Computed values

[r²SCAN+rVV10] hydroxylated α-Al2O3(0001) termination with 15.3 μ-OH/nm², surface O atom (bonded to 2 Al, and to Hf of the adsorbate; accepting an H bond from O; 0.1 Å above the adsorbate-free surface's top heavy atom; one of 2 alike) beside the adsorbed product of the step O-H* + O-Hf(OH)3* → (O)2Hf(OH)2* + H2O (earlier: HfCl4 binds at O-H and loses Cl as HCl, then H2O replaces the grafted group's Cl with OH, releasing HCl (three times)), coverage 0.73 per nm² (remark: the product may have lower forms): shortest bond length O-Al = 1.79 Å, longest bond length O-Al = 2.04 Å, bond length O-Hf (to the adsorbate) = 1.95 Å, hydrogen-bond length from H to its acceptor (accepted from O) = 2.23 Å